crystal; symmetry; system; functional; mean in-plane stress (negative in compression) [GPa]
Sr3ZrHf2O9; P4/mmm; -2.25% biaxial strain in the (110) plane; r2SCAN meta-GGA; -8.488